First-principles data

Formula  Space group  Case  Theory  Remark  Result
4H-carborundum  -  S-on-C substitution next to a vanadium-on-Si substitution, 4H polytype, charge 0, spin 3/2, on the quasi-cubic site of C and the quasi-cubic site of Si, about Cs symmetry, nucleus: V with 4 C at 2.02 to 2.49 Å and 1 S at 2.30 Å, part of the defect and with the most spin  hybrid DFT (HSE06)  transition-metal guests' couplings missed their lab check; the orbital term is left out, and may be large  ⁵¹V isotropic HFCC -72.4 MHz; vanadium-51 axial hyperfine parameter b (with A∥ = a + 2b) -6.81 MHz
BN  F-43m  interstitial Ti, neutral, 1e20 defects/cm³  HSE06 (partly with r²SCAN force constants) + T-matrix and Boltzmann transport  the same calculation in r2SCAN missed its lab check; from a small supercell, whose images affect the defect strongly  κ_lat(200 K) 526 W/m·K; κ_lat(400 K) 239 W/m·K; κ_lat(600 K) 202 W/m·K